{"compound": "hydroxylated α-Al2O3(0001), with 15.3 bridging OH per nm²", "system": "band of the O-H stretch of OH bonded to two Al (the higher in wavenumber of 2 such; 3 modes per cell) at the reacting site before the step Ru(chd)(CO)3 → Ru(chd)(CO)2* + CO (chd = 1,3-cyclohexadiene), 1.4 nm² cell", "method": "PBEsol", "mean length of the stretching bonds [Å]": 0.968}
{"compound": "m-HfO2(-111) surface without adsorbates", "system": "band of the antisymmetric Si-C stretch of CH3 bonded to Si (mixed with the rock of CH3 bonded to Si; skeletal bend at Si bonded to two C, N and O; one mode per cell) at the reacting site after the step SiMe2(NMe2)2 → SiMe2(NMe2)* + NMe2*, 1.3 nm² cell", "method": "rev-vdW-DF2", "remark": "the product may have lower forms", "mean length of the stretching bonds [Å]": 1.862}
{"compound": "amorphous InGaZnO4 with 6.9 OH/nm²", "system": "band of the O-H stretch of OH bonded to Ga and In (one mode per cell) at the reacting site before the step O-HfCl3* + H2O → O-HfCl2(OH)* + HCl (earlier: HfCl4 binds at O-H and loses Cl as HCl), 1.2 nm² cell", "method": "rev-vdW-DF2", "remark": "one small patch, and a learned potential made the glass; other bonds also changed, which the equation doesn't show", "mean length of the stretching bonds [Å]": 0.976}
{"compound": "α-cristobalite SiO2(101) with 4.9 single silanols per nm²", "system": "band of the S-H stretch of SH bonded to Hf (one mode per cell) at the reacting site after the step O-Hf(OMe)3* + H2S → O-Hf(OMe)2(SH)* + MeOH (earlier: Hf(OMe)4 monomer binds at O-H and loses OMe as MeOH), 1.6 nm² cell", "method": "PBEsol", "remark": "the product may have lower forms", "mean length of the stretching bonds [Å]": 1.355}
{"compound": "pristine Ir(111) slab", "system": "band of the Ir-O stretch of O bonded to Ir and Ru (2 modes per cell) at the reacting site after the step RuO4 → RuO3* + O*, 1.0 nm² cell", "method": "PBEsol", "remark": "the product may have lower forms", "mean length of the stretching bonds [Å]": 1.989}
{"compound": "bare Al(111)", "system": "band of the antisymmetric C-H stretch of CH3 bonded to N (the higher in wavenumber of 2 such; 10 modes per cell) at the reacting site after the step Hf(NMe2)4 → Hf(NMe2)3* + NMe2*, 1.1 nm² cell", "method": "rev-vdW-DF2", "remark": "the product may have lower forms", "mean length of the stretching bonds [Å]": 1.105}
{"compound": "pristine Mo(110) slab", "system": "band of the C-H stretch of CH bonded to two C and two Mo (mixed with the antisymmetric C-H stretch of CH3 bonded to C; one mode per cell) at the reacting site after the step Pt(MeCp)Me3 → Pt(MeCp)Me2* + Me*, 1.1 nm² cell", "method": "r2SCAN+rVV10", "remark": "other bonds also changed, which the equation doesn't show; the product may have lower forms", "mean length of the stretching bonds [Å]": 1.091, "Cartesian force constant between the bond's two atoms (along the bond) [eV/Å²]": 30.8, "share of the named motion in the band [%]": 71}
{"compound": "pristine AlN(10-10)", "system": "band of the antisymmetric N-C stretch of CH3 bonded to N (mixed with the rock of CH3 bonded to N; the 2nd highest in wavenumber of 3 such; one mode per cell) at the reacting site after the step Hf(NMe2)4 → Hf(NMe2)3* + NMe2*, 0.9 nm² cell", "method": "r2SCAN+rVV10", "remark": "the product may have lower forms", "mean length of the stretching bonds [Å]": 1.466, "Cartesian force constant between the bond's two atoms (along the bond) [eV/Å²]": 18.7, "share of the named motion in the band [%]": 50}
{"compound": "bare TiN(100)", "system": "band of the Ti-N stretch of N bonded to Hf and five Ti (mixed with the motion of the slab's own bonds; one mode per cell) at the reacting site after the step HfCl4 → HfCl3* + Cl*, 1.2 nm² cell", "method": "r2SCAN+rVV10", "remark": "the product may have lower forms", "mean length of the stretching bonds [Å]": 2.213, "Cartesian force constant between the bond's two atoms (along the bond) [eV/Å²]": 3.4, "share of the named motion in the band [%]": 54}
{"compound": "pristine Ru(0001) slab", "system": "band of the Ta-N stretch of N bonded to two C and Ta (2 modes per cell) at the reacting site after the step Ta(NMe2)5 → Ta(NMe2)4* + NMe2*, 1.0 nm² cell", "method": "r2SCAN+rVV10", "remark": "the product may have lower forms", "mean length of the stretching bonds [Å]": 2.083, "Cartesian force constant between the bond's two atoms (along the bond) [eV/Å²]": 11.1, "share of the named motion in the band [%]": 25}
{"compound": "H-saturated Si(100)-2×1 (two H per dimer, one on each Si)", "system": "band of the Hf-O stretch of O bonded to C and Hf (mixed with the O-C stretch of CH3 bonded to O; 2 modes per cell) at the reacting site after the step Si-H* + Hf(OMe)4 → Si-Hf(OMe)3* + MeOH, 1.2 nm² cell", "method": "rev-vdW-DF2", "remark": "the product may have lower forms", "mean length of the stretching bonds [Å]": 1.913}
{"compound": "amorphous Si3N4 with 4.3 NH2 and 4.3 NH per nm²", "system": "band of the antisymmetric N-H stretch of hydrogen-bonded NH2 bonded to Si (one mode per cell) at the reacting site before the step N-H* + Hf(NMe2)4 → N-Hf(NMe2)3* + HNMe2, 1.2 nm² cell", "method": "rev-vdW-DF2", "remark": "one small patch, and a learned potential made the glass", "mean length of the stretching bonds [Å]": 1.017}